crystal	space group	case	functional	result
monoclinic Ni3PdZr2HfSb4	Pm	-0.8% biaxial strain in the (001) plane	r2SCAN	longest center-to-vertex distance in the Hf coordination polyhedron 3.330 angstrom; out-of-plane strain ε⊥ for the (001) orientation 0.711 %
tetragonal Co4Fe3Si	P4/mmm	-	r2SCAN	net magnetization 1.94 μB per atom
monoclinic As2Te5	C2/m	+2% biaxial strain in the (100) plane, other dimensions held	HSE06+D3(BJ)	DOS near EF (about ±0.2 eV) 0.063 states/eV per atom
orthorhombic ordered Cd0.75Mg0.125Zn0.125S0.75Se0.25	Fmm2	+1.2% biaxial strain in the (010) plane	r2SCAN	computed Eg (direct) 1.493 eV